Simulation summary

HSE06 run on Na2Sr2US6 in C2/m, #12 finished: calculated minimum direct energy gap = 2.34 eV, calculated SOC-corrected band gap = 2.14 eV, calculated SOC-corrected minimum direct gap = 2.16 eV
HSE06 run on SnGeMoO6 in P4_2nm, #102 finished: calculated VBM–CBM gap = 1.9 eV